formula  case  method  remark  ¹⁷O quadrupole coupling C_Q (eQV_zz/h) [MHz]  ηQ
InGaZnO4 quenched into the amorphous state at 3 K ps⁻¹  O atom (of a hydroxyl; neighbours Zn at 2.02 Å (which has 4 O), Ga at 2.16 Å (5 O), In at 2.32 Å (6 O); H at 0.991 Å; 0.99 Å from the defect) at interstitial H (charge +1; as a hydroxyl; nearest metals Zn at 2.4 Å, Zn at 2.5 Å, In at 2.6 Å, Ga at 2.9 Å and In at 3.0 Å)  HSE06 on r²SCAN geometries  such values missed their lab check; a learned potential made the glass; includes a lasting rearrangement of the glass  -4.59  0.73